Within HSE06@PBE, trigonal MgCd₂Se₂Te (P3m1) is found to have a calculated E_g (direct) of 1.390 eV. Within HSE06@PBE, Mg2CdZnS4 (P4mm) is found to have a calculated E_g (direct) of 2.376 eV. ScYN2 (P4/mmm) was studied in HSEsol, where its calculated E_g (direct) equals 0.944 eV. trigonal HgCd₂S₂Se (P3m1) was studied in r2SCAN meta-GGA, where its calculated E_g (direct) equals 0.439 eV. Within HSE06 hybrid DFT, Pb6SnS7 (R-3) (-1% uniaxial strain along [11-20]) is found to have a calculated E_g (direct) of 0.533 eV. YSc3InN5 (Imm2) (at 15 GPa) was studied in SCAN, where its calculated E_g (direct) equals 1.189 eV. Within GW (G0W0 from PBEsol), rhombohedral AlF₃ is found to have a calculated E_g (direct) of 12.49 eV. When it is measured, the band gap is 11.0 eV (approximate value). Within DFT-LDA, cubic LiBaH₃ (Pm3̄m) is found to have a calculated E_g (direct) of 2.407 eV. Within MS2, rhombohedral GeTiO₃ (R3̄) (-1% (0001) biaxial strain) is found to have a calculated E_g (direct) of 1.841 eV. monoclinic In₂ScAlN₄ (Cm) was studied in PBEsol0, where its calculated E_g (direct) equals 3.141 eV. monoclinic In₄GaAlN₆ (Cm) (+2% uniaxial deformation along [001]) was studied in HSE06@PBE, where its calculated E_g (direct) equals 1.264 eV. Within HSE06 hybrid DFT, KScTi2O6 (P4/mmm) is found to have a calculated E_g (direct) of 3.376 eV. trigonal Mo₄SSe₇ (P3m1) ((0001) in-plane biaxial strain of +1%, no out-of-plane cell relaxation) was studied in HSE06@PBE, where its calculated E_g (direct) equals 1.489 eV. Within HSE06 hybrid DFT, trigonal In₃P₂As (P3m1) (-1% (0001) biaxial strain) is found to have a calculated E_g (direct) of 1.006 eV. MgHg3Zn2S6 (P3m1) (on the lattice of CdHg3Zn2S6) was studied in HSE06@PBE, where its calculated E_g (direct) equals 1.169 eV. Within HSE06 hybrid DFT, orthorhombic MgCoGeO₄ (Imma) ((010) in-plane biaxial strain of +1%, no out-of-plane cell relaxation) is found to have a calculated E_g (direct) of 3.532 eV and a maximum spin magnetic moment on a single atom of 2.511 μB. Within PBE0@PBE, thortveitite-type Mg₂As₂O₇ (-1.5% (010) biaxial strain) is found to have a calculated E_g (direct) of 5.904 eV. Within HSE06@PBE, orthorhombic HfSi₂O₆ (C222) (-1% uniaxial deformation along [010]) is found to have a calculated E_g (direct) of 6.886 eV. Within MS2, otavite (CdCO₃) (R3̄c) (+1.5% (0001) biaxial strain) is found to have a calculated E_g (direct) of 3.909 eV. A nanosheet of SnGeBi₄Te₈ (uniaxially strained in-plane by +1%, normal to a shortest lattice vector) was studied in HSEsol, where its calculated E_g (direct) equals 0.682 eV. Within revTPSS, orthorhombic ZrSiO₄ (Ima2) is found to have a calculated E_g (direct) of 4.806 eV. InGa2AlO6 (R3) was studied in PBE0@PBE, where its calculated E_g (direct) equals 4.807 eV. HfZrS4 (P21/m) was studied in HSE06@PBE, where its calculated E_g (direct) equals 1.944 eV. trigonal Cd₃MgZn₂O₆ (P31m) (+1% uniaxial deformation along [112̄0]) was studied in GGA-PBEsol, where its calculated E_g (direct) equals 0.275 eV.